orthorhombic Co1 La1 Pt1 Sc1 Zn4 in Amm2 by SOGGA => average DOS within approximately ±0.2 eV of the Fermi level 0.597 states/eV per atom
YPdAu4 in Cmcm by DFT (r2SCAN) => V/N 18.6 Å^3/atom
La6C2BiSb in Fm-3m by HSE03 => V/N 28.1 Å^3/atom
C10H6Cl2N2S2 in P-1, at 3 GPa by r²SCAN+rVV10 => calculated minimum direct band gap 2.399 eV
hexagonal Au1 Si1 Y1 in P6_3/mmc, on the lattice of YCuSi by PET-OMat-S (machine-learned potential) => K_0 156 GPa
hexagonal Ag1 Al3 in P6_3/mmc by DFT-PBEsol => R(589 nm) 88.87 %, 589 nm refractive index 1.107, optical extinction coefficient at a wavelength of 589 nm 5.946, 193 nm refractive index 0.478, optical extinction coefficient at a wavelength of 193 nm 1.703
tetragonal Al1 Mo1 Ti2 in P4/mmm by WC => V/N 15.9 Å^3/atom
Ba2OsP2 in I4/mmm by DFT (r2SCAN) => average DOS within approximately ±0.2 eV of the Fermi level 0.437 states/eV per atom, spin polarization near the Fermi level -41.46 %, maximum atom-resolved spin moment 0.371 Bohr magnetons